Task: estimate the PBEsol result for NaLaCu10 (P6/mmm).
Answer: volume per atom 15 Å^3/atom

Task: estimate the r2SCAN result for BaCaH4 (Pmn21).
Answer: volume per atom 15 Å^3/atom

Q: What does PET-OMat-S (machine-learned potential) give for PdNi3Si4 (Pm) (biaxially strained by +0.75% in the (100) plane)?
A: The volume per atom is 13 Å^3/atom.

Task: estimate the SevenNet-l3i5 (machine-learned potential) result for TaNbMo2P4 (P3m1).
Answer: volume per atom 15 Å^3/atom

Q: What does SevenNet-0 (machine-learned potential) give for MoC (P63/mmc)?
A: The volume per atom is 11 Å^3/atom.

Q: What does PET-MAD-S 1.6 (machine-learned potential) give for Al2InN3 (Immm)?
A: The volume per atom is 10 Å^3/atom.

Task: estimate the r2SCAN+D3(BJ) result for In4Al3GaSe12 (R3).
Answer: volume per atom 23 Å^3/atom

Q: What does LDA give for NbWS2Se2 (P3m1) (biaxially strained by -1.6% in the (0001) plane)?
A: The volume per atom is 18 Å^3/atom.

Task: estimate the PBEsol result for NaMoO3 (Pm-3m).
Answer: volume per atom 12 Å^3/atom

Task: estimate the PBEsol result for Ba2BiTaS6 (Fm-3m) (at 4 GPa).
Answer: volume per atom 25 Å^3/atom

Task: estimate the optB88-vdW result for Ba3RhVO7 (I4mm).
Answer: volume per atom 14 Å^3/atom

Q: What does vdW-DF-C09 give for LaScB2O6 (R-3) (uniaxial [11-20] strain of +0.75%)?
A: The volume per atom is 12 Å^3/atom.